Calculated properties

Compound, Space group, Theory, Remark, Magnetization M [μ_B/atom]
AlMgYB₆, #51, DFT-r2SCAN, -, 0.0
calcite LuBO₃, #167, DFT-r2SCAN, -, 0.0
Al₂RuTc₄Mo₃, #123, DFT-PBEsol, -, 0.0
LiSbO₂, #14, r2SCAN+rVV10, -, 0.0
Ag2HgAsP, Cmc21, DFT-r2SCAN, -, 0.0
Zn₂CdLaP₃, #186, DFT-PBEsol, -, 0.0
GeW₂S₆, #164, r2SCAN+rVV10, -, 0.0
ScZrNbMoC4, P3m1, DFT-r2SCAN, -, 0.0
Na₄C₄As, #166, DFT-r2SCAN, the magnetic order is undecided, 0.0
Ag₂KSbS₄, #121, DFT-r2SCAN, -, 0.0
HfSc₄P₅, #194, DFT-r2SCAN, -, 0.0
AlZnRb₂As₂I, #119, r2SCANh, -, 0.0
AuSbTe, #12, r2SCAN+rVV10, -, 0.0
Mg3Al4C4S, R-3m, DFT-r2SCAN, -, 0.0
Fe₄B₆O₁₃, #8, r2SCAN+U, the magnetic order is undecided, 0.0
defect chalcopyrite CdGa2Te4, I-4, r2SCAN+rVV10, -, 0.0
Cs3InSb2, C2/m, DFT-r2SCAN, -, 0.0
RhAgO₂, #194, DFT-r2SCAN, -, 0.0
Ir₃Ge₂Te, #11, r2SCAN+rVV10, -, 0.0
hexagonal GaInO₃, -, DFT-HSE06, -, 0.0
GaAl(H₂S)BrCl₅·H₂O, #2, r2SCAN+rVV10, -, 0.0
Zn₃Sb₂Se₆, #217, DFT-r2SCAN, -, 0.0
Sb3AsO6, P21, DFT-HSE06, -, 0.0
Sc₃MgN₄, #221, DFT-r2SCAN, -, 0.1